Calculated properties

When BeCu2GeTeSe3 (P1) is calculated with PBEsol, the atomic volume is 21.1 Å³ per atom.

When LaCr2Si2C (P4/mmm) is calculated with rMS-RPBEl, the atomic volume is 14.4 Å³ per atom.